Calculated properties

* ZnO (zinc(II) oxide): r²SCAN on-site force constant of Zn (softest direction) 10.8 eV/Å², on-site force constant of Zn (intermediate direction) 11.5 eV/Å², on-site force constant of Zn (stiffest direction) 11.5 eV/Å²
* AlN (aluminum nitride), Zn at an interstitial site (Zn$_\text{i}$), neutral: r²SCAN on-site force constant of Zn (softest direction) 10.6 eV/Å², on-site force constant of Zn (intermediate direction) 12.2 eV/Å², on-site force constant of Zn (stiffest direction) 26.9 eV/Å²
* 4H-silicon carbide (space group P6$_3$mc, No. 186), Zn incorporated on the C sublattice (Zn$_\text{C}$), 4H polytype, hexagonal (h) C site, neutral, 2 unpaired electrons: HSE06 (remark: its small supercell probably lowers the symmetry; from a small supercell, whose images affect the defect strongly) on-site force constant of Zn (softest direction) 15.3 eV/Å², on-site force constant of Zn (intermediate direction) 15.4 eV/Å², on-site force constant of Zn (stiffest direction) 22.8 eV/Å²